When a-LaAlO3 (over 5 cells of 105 atoms) is calculated with r2SCAN on r2SCAN+rVV10 geometries (remark: a learned potential made the glass), the calculated median gap at Γ with tail states is 4.22 eV.